DFT results

Within PBE, Cs2AgSbCl6 double perovskite [Fm-3m] is found to have an electron effective mass of 0.36 m0.

In2AlPAs2 [I-4m2] was studied in PBEsol, where its electron effective mass equals 0.05 m0.

Within PBE, MgZn2Se2Te [P3m1] is found to have an electron effective mass of 0.12 m0.

In2AlN3 [P-3m1] (-1.2% [0001] uniaxial strain) was studied in PBEsol, where its electron effective mass equals 0.14 m0.

K2BrCl [P4/mmm] was studied in r2SCAN+D3(BJ), where its electron effective mass equals 0.42 m0.

Measurements on AlAs (zincblende, F-43m) find an electron mass of 0.35 m_e (X minimum). wurtzite AlAs was studied in PBEsol (remark: doubtful), where its electron effective mass equals 0.31 m0.

Within PBE+D3, cubic Li3Bi is found to have an electron effective mass of 0.33 m0.

HfSiC2 [P-4m2] was studied in LAK (remark: doubtful: the gap is so narrow that the bands may be inverted), where its electron effective mass equals 0.40 m0.